Compound; Space group; Case; Theory; Result; experimental value
SnGeO4; Cmmm; +1% biaxial strain in the (001) plane, other dimensions held; DFT-PBEsol; lowest optical-branch frequency at the BZ center (negative for an imaginary mode) 127.0 cm-1; -
HfSnS₄; P3̄m1, trigonal; -; PBE+D3(BJ); lowest optical-branch frequency at the BZ center (negative for an imaginary mode) 24.19 cm-1; -
InAl₂N₃; P3m1, trigonal; [112̄0] axis strained by +3%, remaining dimensions unchanged; PET-OMat-S (machine-learned potential); lowest optical-branch frequency at the BZ center (negative for an imaginary mode) 113.7 cm-1; -
Cd₃HgZnSe₅; Cm, monoclinic; -; DFT (r2SCAN); lowest optical-branch frequency at the BZ center (negative for an imaginary mode) 22.41 cm-1; -
CuCl; -; sheet; PET-OMat-S (machine-learned potential); lowest optical-branch frequency at the BZ center (negative for an imaginary mode) 51.36 cm-1; -
GaAlAsSb; P3m1, trigonal; -; CHGNet 0.3.0 (machine-learned potential); lowest optical-branch frequency at the BZ center (negative for an imaginary mode) 37.95 cm-1; -
cubic perovskite CsCaCl₃; Pm3̄m, cubic; (110) in-plane biaxial strain of +1.5%; PET-MAD-S 1.6+D3(BJ) (machine-learned potential); lowest optical-branch frequency at the BZ center (negative for an imaginary mode) 46.81 cm-1; -
Pb₂SSe; P4/mmm, tetragonal; uniaxial [001] strain of +2%; MACE-MPA-0 (machine-learned potential); lowest optical-branch frequency at the BZ center (negative for an imaginary mode) -63.82 cm-1; -
cubic BaZrO3; Pm-3m; -; DFT-PBE; "lowest optical-branch frequency at the BZ center (negative for an imaginary mode) 98.99 cm-1; ⟨ε∞⟩ 4.877"; electronic permittivity = 4
TaTe₂; R3̄m, rhombohedral; uniaxial [112̄0] strain of -1.5%; DFT (LDA); lowest optical-branch frequency at the BZ center (negative for an imaginary mode) 111.6 cm-1; -
cubic K₂SnCl₆; -; (001) plane strained biaxially by +2.25%, remaining dimensions unchanged; PET-MAD-S 1.6 (machine-learned potential); lowest optical-branch frequency at the BZ center (negative for an imaginary mode) -43.73 cm-1; -
MgSn₃O₄; Cm, monoclinic; uniaxial [001] strain of +2.4%; PBE+D3(BJ); lowest optical-branch frequency at the BZ center (negative for an imaginary mode) 23.19 cm-1; -
Heusler YAu₂In; -; -; PET-OMAD-S (machine-learned potential); lowest optical-branch frequency at the BZ center (negative for an imaginary mode) 69.06 cm-1; -
Ta6AuAg; Pm-3; -; EAM (force field); lowest optical-branch frequency at the BZ center (negative for an imaginary mode) 68.80 cm-1; -
Al₄SbPAs₂; Pm, monoclinic; [001] axis strained by +1.5%, remaining dimensions unchanged; DFT-PBEsol; lowest optical-branch frequency at the BZ center (negative for an imaginary mode) 54.16 cm-1; -
ScIn₃C₃; P6̄m2, hexagonal; -; PET-OMat-S (machine-learned potential); lowest optical-branch frequency at the BZ center (negative for an imaginary mode) 45.41 cm-1; -
SnO₂; I4̄2d, tetragonal; -; DFT-PBEsol; "lowest optical-branch frequency at the BZ center (negative for an imaginary mode) 109.5 cm-1; ⟨ε∞⟩ 3.028; static refractive index n(0) averaged over directions 1.740; Δn (ne − no) 0.000"; "SnO2 (cassiterite, P42/mnm): size of the birefringence = 0.096 (at 589 nm, mean value, natural mineral); SnO2 (rutile, P42/mnm): electronic permittivity = 4, refractive index = 2.006"
Ga₄TeSe₂S; P3m1, trigonal; -; PBE+D3(BJ); lowest optical-branch frequency at the BZ center (negative for an imaginary mode) 20.80 cm-1; -
MgZnO₂; R3m, rhombohedral; (0001) plane strained biaxially by +3%, remaining dimensions unchanged; DFT-PBE; "lowest optical-branch frequency at the BZ center (negative for an imaginary mode) 127.0 cm-1; ⟨ε∞⟩ 3.967"; -
hcp Hf; -; -; DFT-PBEsol; lowest optical-branch frequency at the BZ center (negative for an imaginary mode) 79.82 cm-1; -
Fe₄Co₃Ni; Im3̄m, cubic; -; PET-OMat-S (machine-learned potential); lowest optical-branch frequency at the BZ center (negative for an imaginary mode) 10.77 cm-1; -
AuCu3-type LaSn₃; -; -; DFT-PBEsol; lowest optical-branch frequency at the BZ center (negative for an imaginary mode) 60.05 cm-1; -
hexagonal-diamond Ge; P6₃/mmc, hexagonal; uniaxial [112̄0] strain of +2%; GFN1-xTB (tight binding); lowest optical-branch frequency at the BZ center (negative for an imaginary mode) 49.22 cm-1; -
half-Heusler HfPtGe; F-43m; -; PET-OMat-S (machine-learned potential); lowest optical-branch frequency at the BZ center (negative for an imaginary mode) 161.1 cm-1; -